First-principles data

DFT (r2SCAN) predicts that KNbO3 (Pm-3m) has a density of 4.682 g/cm³, a mean distance to the nearest neighbour of 2.164 Å, a lattice constant a of 3.997 Å and a mean distance from K to its 3 nearest neighbours of 2.826 Å. Measurements on it find a density of 4.634 g/cm³ (cubic perovskite, calculated from crystal structure) and a = 4.007 Å (perovskite, single lattice constant given, cubic cell implied). DFT-PBEsol predicts that AuCuSnBi (P3m1) has a density of states within about 0.2 eV of the Fermi level of 0.441 states/eV per atom and a mean Fermi velocity of 8.120 10⁵ m/s. LDA (VWN) gives skippenite (Bi2Se2Te) (R-3m) a mean electron mass of 0.11 electron masses. SevenNet-0 (machine-learned potential) predicts that InAlSb$_2$ (P-4m2) has a volume of 33.3 Å³ per atom. PET-MAD-S 1.6 (machine-learned potential) gives AgCoO$_2$ (R-3m) a volume of 10.8 Å³ per atom. DFT-PBE predicts that the PdPtSi$_2$(1 0 0) surface (Pmn2$_1$) (film thickness 5.4 Å) has a work function of 4.68 eV. rev-vdW-DF2 predicts that a neutral selenium vacancy defect (next to 3 Ti) in HfTiSe$_4$ (P-3m1) (24-atom host supercell, chemical potentials taken from the elemental phases) has a defect formation energy of 2.68 eV. PW91 gives the SnGe$_2$SeTe$_2$(0 1 0) surface (Cm) (film thickness 8.3 Å) (remark: doubtful: it includes the strain energy of another functional's geometry) a surface energy of 0.17 J/m². DFT-PBE gives the (11-20) surface of LaCo2Ge (R-3m) (6.1 Å film) (remark: doubtful: it includes the strain energy of another functional's geometry) a surface energy of 1.27 J/m². DFT (LDA) gives a neutral gallium vacancy defect in InGaS$_2$ (P-6m2) (supercell of 32 atoms) (remark: doubtful) a net spin moment of the cell of 0.480 μB and a largest spin moment on one atom of 0.070 μB. SevenNet-l3i5 (machine-learned potential) gives SrCaPBr (P4/mmm) a volume of 28.7 Å³ per atom. SevenNet-l3i5 (machine-learned potential) gives Sc$_3$In$_2$N$_5$ (I4/mmm) an energy of formation of -1.05 eV per atom. DFT-PBE gives a sheet of Al2TeSe a calculated widest gap near the Fermi level of 1.707 eV and a calculated gap between filled and empty levels of 1.707 eV. DFT-PBEsol predicts that SnGe (F-43m) has a density of states within about 0.4 eV of the Fermi level of 0.071 states/eV per atom, a shear modulus (Hill average) of 30.96 GPa, a Young's modulus (Hill average) of 77.60 GPa, an elastic constant C11 of 81.96 GPa, an elastic constant C12 of 37.61 GPa and an elastic constant C44 of 38.72 GPa. DFT-PBE predicts that the chalcopyrite CuInSe$_2$(1 1 0) surface (I-42d) (film thickness 8.3 Å) has an electron affinity of 4.41 eV. In the lab, CuInSe2 (chalcopyrite, I-42d) shows an electron affinity of 4.58 eV (300 K). HSE06@PBE predicts that Cs$_2$BrCl (R-3m) has a calculated band gap of 5.78 eV.